Formula & Symmetry & Case & Theory & Average distance from each atom to its closest neighbor [Å] & Thickness d from the bottommost to the topmost atom [Å] & Lattice parameter a [Å] \\
\hline
Pt₃Se₄Te₂ & #156 & isolated sheet, 1L & PBE+D3(BJ) & 2.578 & 12.58 & 3.850 \\